Calculated properties

## aluminum nitride (AlN) (P6<sub>3</sub>mc, hexagonal), wurtzite phase, under negative hydrostatic pressure
r2SCAN meta-GGA results
strain energy (at 12% mean linear strain): 639.0 meV/atom
strain energy (at 13% mean linear strain): 730.3 meV/atom
strain energy (at 13.5% mean linear strain): 776.8 meV/atom
strain energy (at 13.8% mean linear strain): 799.8 meV/atom